First-principles data

With DD-r2SCAN, we obtain for the point defect P<sub>In</sub> in zinc blende indium monophosphide [F-43m] (total magnetization (μB): 1 for q = +1, 0 for q = 0, metastable minimum for q = 0) (remark: such values missed their lab check) an emission linewidth at 0 K for hole capture by the 0 charge state of 0.14 eV.
Calculations on Ni on Mg's site in MgO [Fm-3m] (net spin 0 μB at charge +2 and 1 μB at charge +1) with HISS (remark: a lower electronic state was found; such values missed their lab check) yield an emission FWHM at 0 K for electron capture in charge state +2 of 0.79 eV.
Calculations on Cu on Ti's site in anatase TiO2 [I41/amd] (net spin 3 μB at charge 0 and 2 μB at charge -1) with HISS (remark: the same atoms are lower as another defect; such values missed their lab check) yield an emission FWHM at 0 K for electron capture in charge state 0 of 0.49 eV.
Calculations on the point defect Pd<sub>Ga</sub> in zinc blende gallium monoarsenide (spin magnetic moments of 2 and 1 μB in charge states -1 and -2, respectively) with r2SCAN meta-GGA (remark: the spin is unsure; such values missed their lab check) yield an emission linewidth at 0 K for hole capture by the -2 charge state of 0.11 eV.
With HSE06 hybrid DFT, we obtain for the point defect C<sub>O</sub> in wurtzite zinc monoxide [P6<sub>3</sub>mc] (spin magnetic moments of 3 and 2 μB in charge states +1 and 0, respectively) (remark: one charge is never the lowest (negative U); such values missed their lab check) an emission linewidth at 0 K for hole capture by the 0 charge state of 0.37 eV.
Calculations on the point defect Ni<sub>Ge</sub> in rutile germanium(IV) oxide [P4<sub>2</sub>/mnm] (spin magnetic moments of 1 and 2 μB in charge states -1 and -2, respectively) with DD-r2SCAN (remark: a lower electronic state was found; such values missed their lab check) yield an emission FWHM at 0 K for electron capture in charge state -1 of 0.71 eV and an emission linewidth at 0 K for hole capture by the -2 charge state of 0.63 eV.
Calculations on Au on Si's site next to interstitial Mn in diamond cubic Si [Fd-3m] (net spin 3 μB at charge +1 and 4 μB at charge 0) with HSE06 hybrid DFT (remark: may be a broken-symmetry spin state; such values missed their lab check) yield an emission FWHM at 0 K for electron capture in charge state +1 of 0.10 eV and an emission linewidth at 0 K for hole capture by the 0 charge state of 0.10 eV.
With r2SCAN meta-GGA, we obtain for the point defect As<sub>Ga</sub> in zinc blende gallium monophosphide [F-43m] (spin magnetic moments of 0 and 1 μB in charge states +2 and +1, respectively) (remark: the same atoms are lower as another defect; such values missed their lab check) an emission FWHM at 0 K for electron capture in charge state +2 of 0.20 eV.
Calculations on H<sub>i</sub>–Fe<sub>Ga</sub> in β-gallium sesquioxide (at the Ga site with 6 O neighbors (average distance 2.00 Å), spin moment 5 μB in the +1 charge state and 4 μB in the 0 charge state, with the +1 charge state in a metastable structure) with DD-r2SCAN (remark: the host also self-traps holes; such values missed their lab check) yield an emission linewidth at 0 K for hole capture by the 0 charge state of 0.56 eV.
With HSE06 hybrid DFT, we obtain for Cr on B's site in BN [F-43m] (net spin 2 μB at charge +1 and 3 μB at charge 0) (remark: such values missed their lab check) an emission linewidth at 0 K for hole capture by the 0 charge state of 0.55 eV.
With HISS, we obtain for the point defect W<sub>i</sub> in baddeleyite-type hafnium(IV) oxide (spin magnetic moments of 1 and 0 μB in charge states +5 and +4, respectively) (remark: the spin is unsure; an unsure charge correction; such values missed their lab check) an emission FWHM at 0 K for electron capture in charge state +5 of 0.51 eV.
Calculations on a copper atom occupying a boron lattice site in cubic boron monoarsenide (net spin 2 μB at charge 0 and 1 μB at charge -1) with r2SCAN meta-GGA (remark: the spin is unsure; such values missed their lab check) yield an emission FWHM at 0 K for electron capture in charge state 0 of 0.09 eV and an emission linewidth at 0 K for hole capture by the -1 charge state of 0.07 eV.
Calculations on the point defect Ti<sub>Al</sub> in wurtzite aluminium nitride (spin magnetic moments of 1 and 2 μB in charge states 0 and -1, respectively) with r2SCAN meta-GGA (remark: such values missed their lab check) yield an emission linewidth at 0 K for hole capture by the -1 charge state of 0.55 eV.
With HISS, we obtain for the point defect N<sub>O</sub> in cubic scandium sesquioxide (total magnetization (μB): 1 for q = +4, 2 for q = +3, metastable minimum for q = +3) (remark: it has rearranged away from the named sites; one charge is never the lowest (negative U); a lower electronic state was found; such values missed their lab check) an emission FWHM at 0 K for electron capture in charge state +4 of 0.57 eV and an emission linewidth at 0 K for hole capture by the +3 charge state of 0.59 eV.
With HSE06 hybrid DFT, we obtain for O<sub>i</sub>–P<sub>Si</sub> in beta-trisilicon tetranitride (total magnetization (μB): 0 for q = +1, 1 for q = 0, metastable minimum for q = 0) (remark: the pair isn't bound at some charges; such values missed their lab check) an emission linewidth at 0 K for hole capture by the 0 charge state of 0.81 eV.
With r2SCAN meta-GGA, we obtain for Vac<sub>O</sub>–Y<sub>Al</sub> in sapphire (aluminum(III) oxide) (spin magnetic moments of 0 and 1 μB in charge states 0 and -1, respectively) (remark: such values missed their lab check) an emission linewidth at 0 K for hole capture by the -1 charge state of 0.66 eV.